We ran vdW-DF3-opt2 on Ca4S3 (space group R-3m, rhombohedral) and found that its volume is 25.3 Å3/atom.
We ran DFT (r2SCAN) on Mg3MoO6 (space group R-3) and found that its incompressibility is 146 GPa.
When PrAgAsP (space group Pnma, orthorhombic) is calculated with r2SCAN+rVV10 (remark: 4f moments left out), the magnetic moment per atom is 0.00 μB/atom.
When Bi2GeO5 (space group Cmc21) is calculated with hybrid DFT (HSE06), the magnetic moment per atom is 0.00 μB/atom.
We ran DFT (r2SCAN) on a (201)-oriented surface of Nb6InBi (space group Pm-3, cubic) and found that its surface formation energy is 1.86 J/m2.
We ran DFT (r2SCAN) on a (310)-oriented surface of Sc3PbC (space group Pm-3m, cubic) and found that its surface formation energy is 1.60 J/m2.
Measurements on ZnO (P63mc) find a static permittivity of 8.8 (longitudinal-mode transducer). When rock-salt zinc oxide is calculated with DFT (r2SCAN), the ε_s is 24.4.
We ran DFT (r2SCAN) on the (101) surface of chalcopyrite CuGaTe2 (space group I-42d) and found that its surface formation energy is 0.43 J/m2.